Calculated properties

the reaction SiHBr2* → SiHBr* + Br* on Mo/Si-terminated tetragonal MoSi2(110) was studied in rev-vdW-DF2 (remark: the saddle has no imaginary mode on a rigid slab; the saddle is mainly another motion than the bond's breaking), where its Br-Si distance in the transition state (breaking bond) equals 3.86 Å, its net Bader charge on the adsorbate in the transition state equals -0.73 e and its zero-point correction to the forward barrier equals -0.02 eV. the reaction SiBrI3* → SiI3* + Br* on Si-terminated Mo5Si3(110) was studied in rev-vdW-DF2, where its Br-Si distance in the transition state (breaking bond) equals 2.89 Å, its magnitude of the transition state's imaginary frequency (rigid slab) equals 54 cm-1, its net Bader charge on the adsorbate in the transition state equals -0.79 e and its zero-point correction to the forward barrier equals -0.02 eV.